First-principles data

compound	space group	case	theory	remark	result
Pb3Si3N8	Pm	-	r²SCAN	doubtful	direction-averaged hole mass m_h (harmonic mean) 1.784 m_0
HfZrS4	P2/m	biaxially strained by -1% in the (100) plane	WC	-	direction-averaged hole mass m_h (harmonic mean) 0.601 m_0
ZrSn3S8	-	freestanding sheet, under an in-plane biaxial strain of +2.4%	PBE	-	direction-averaged hole mass m_h (harmonic mean) 2.117 m_0; E_strain 11.12 meV/atom; mean normal membrane stress (tension positive) 1.757 N/m
Ta2O5 (tantalum(V) oxide)	Pmmn	-	rev-vdW-DF2	-	direction-averaged hole mass m_h (harmonic mean) 2.180 m_0
ScInN2	Pmm2	+1.5% equibiaxial strain in (001), other strain components zero	PBEsol	doubtful	direction-averaged hole mass m_h (harmonic mean) 0.485 m_0; E_strain 7.289 meV/atom
Ga3As3H2	-	freestanding sheet	PBE	-	direction-averaged hole mass m_h (harmonic mean) 0.141 m_0
YLuAl2O6	P-3m1	-	PBE	-	direction-averaged hole mass m_h (harmonic mean) 1.196 m_0
HgSWO6	P-421m	-	PBE	-	direction-averaged hole mass m_h (harmonic mean) 3.235 m_0
V2Mo2O11	R-3m	-	r2SCAN+D3(BJ)-ATM	doubtful	direction-averaged hole mass m_h (harmonic mean) 2.075 m_0
w-aluminum nitride	-	uniaxial ε_[0001] = +1%, ε_⊥ = 0	PBEsol	-	direction-averaged hole mass m_h (harmonic mean) 0.654 m_0; E_strain 1.106 meV/atom; longitudinal stress in uniaxial tension (+) or compression (−) 3.562 GPa
CsO (cesium peroxide)	Immm	-	GLLB-SC	-	direction-averaged hole mass m_h (harmonic mean) 1.658 m_0
LuAlO3 (LuAP)	P63/mmc	-	r2SCAN+rVV10	-	direction-averaged hole mass m_h (harmonic mean) 1.198 m_0